Calculated properties

TiNi5 [No. 65], (010) face, 10.5 Å thick film / LDA / work function 4.48 eV
NbPdZn2 [P4/mmm], (110) surface, 6.1 Å film / rMS-RPBEl / work function 4.31 eV
Ni2CuAl4 [No. 38], (010) face, 4.1 Å thick film / r²SCAN / work function 4.30 eV
Sc2SiSe [No. 166], (11-20) face, 5.7 Å thick film / BEEF-vdW / work function 4.19 eV
Y2PdGe2 [No. 127], (100) face, 10.1 Å thick film / HSE / work function 3.18 eV
Sc3Te4 [No. 12], (110) face, 11.6 Å thick film / GGA-PBEsol / work function 4.28 eV
CaRu2C2 [No. 139], (100) face, 5.7 Å thick film / r²SCAN (remark: doubtful) / work function 4.39 eV
Ta2Mo3 [P4/mmm], (001) surface, 8.0 Å film / GGA-PBEsol / work function 3.98 eV
Hf2ZrCN2 [No. 71], (001) face, 9.7 Å thick film / optPBE-vdW / work function 3.33 eV
W6Mo [I4/mmm], (100) surface, 6.3 Å film / GGA-PBEsol / work function 4.19 eV
Mg4Sc5Ni [No. 123], (101) face, 12.6 Å thick film / r²SCAN / work function 3.44 eV
Sc3Pt3CuGe2 [No. 189], (10-10) face, 5.7 Å thick film / r²SCAN / work function 3.88 eV
AgCu3, (110)-cut slab, thickness ≈ 8 Å, indexed as {100} in the underlying cubic cell / rev-vdW-DF2 (remark: doubtful) / work function 4.73 eV
BaAuGe, (11-20)-cut slab, film thickness ~9 Å, plane indexed on the ordered lattice, Ca replacing the outermost Ba atoms / r²SCAN / work function 3.88 eV
Zr2PdAl2 [P4/mbm], (100) surface, 16.2 Å film / GGA-PBEsol / work function 3.58 eV
MnPd2Ga, (100)-cut slab, thickness ≈ 8 Å, indexed as {110} in the underlying tetragonal cell, Cd substituted for the outermost Ga / r²SCAN / work function 4.19 eV